Calculated properties

Calculations on PbCr2O5 (space group P21/m) with WC (remark: not the ground state; doubtful: it includes the strain energy of another functional's geometry) yield an E_form of -1.7 eV/atom.
With HSE06, we obtain for triclinic C20H14MnO10 (space group #2) (remark: doubtful) a hole effective mass (harmonic mean over directions) of 7.502 m0.
With SevenNet-0 (machine-learned potential), we obtain for Mg2ZrMoN4 (space group P2/m) (remark: without LO-TO splitting) a maximum zone-center phonon frequency (no LO-TO splitting) of 555 cm-1.
Calculations on cubic TiRhAuSn (space group #216) (in the TiRhCuSn lattice) with LAK yield a near-Fermi-level density of states (DOS, window half-width ≈ 0.2 eV) of 0.629 states/eV per atom and an average electron speed at the Fermi level of 3.468 10⁵ m/s.
With rVV10, we obtain for monoclinic CH4N2Se (space group #14) a cell volume per atom of 13 A^3/atom.
Calculations on rhombohedral PtNiPb2O6 (space group #146) with HSE06 (remark: doubtful: it includes the strain energy of another functional's geometry) yield an E_form of -0.8 eV/atom.
With r2SCAN, we obtain for orthorhombic W2ZrPd4Ge2Si2 (space group #71) a near-Fermi-level density of states (DOS, window half-width ≈ 0.4 eV) of 0.543 states/eV per atom.
With MS0, we obtain for orthorhombic Ge2H6O2S (space group #63) (-2.25% [010] uniaxial strain, lateral dimensions fixed) (remark: doubtful) a hole effective mass (harmonic mean over directions) of 1.578 m0.